compound & space group & theory & mean distance from Zr to its 4 nearest neighbours [Å] & mean distance from Hf to its 4 nearest neighbours [Å] \\
\hline
Hf1 N4 Sc4 Zr1 & C2/m & r2SCAN meta-GGA & 2.284 & 2.250 \\